Compound  Space group  Case  Method  Remark  Result
NbS₇SeW₃  #6  biaxially strained by +1% in the (001) plane  LDA  doubtful: the average over energy may be far from the value at the Fermi level itself, and can even change the other way  density of states within about 0.4 eV of the Fermi level 0.231 states/eV per atom
magnesium mercury oxide Mg₄Hg₃O₇  #166  -  GGA-PBE  doubtful  density of states within about 0.4 eV of the Fermi level 0.064 states/eV per atom
GeSiTa  #26  -  GGA-PBE  -  density of states within about 0.4 eV of the Fermi level 0.415 states/eV per atom
hafnium molybdenum nitride HfMo₂N₃  #187  +3% biaxial (10-10) strain at constant perpendicular cell length  GGA-PBE  -  density of states within about 0.4 eV of the Fermi level 0.453 states/eV per atom; energy relative to the unstrained cell 43.92 meV/atom; mean in-plane stress, positive in tension 20.56 GPa
zirconium titanium nitride Zr₅TiN₆  #47  -  r²SCAN  -  density of states within about 0.4 eV of the Fermi level 0.337 states/eV per atom
Sb₄Si₃  #173  -  LAK  -  density of states within about 0.4 eV of the Fermi level 0.142 states/eV per atom
tantalum vanadium nitride TaVN₂  #174  at 4.5 GPa  r²SCAN  -  density of states within about 0.4 eV of the Fermi level 0.218 states/eV per atom
GeO₈W₃  #47  at the lattice parameters of Sn₃GeO₈  r²SCAN  -  density of states within about 0.4 eV of the Fermi level 0.605 states/eV per atom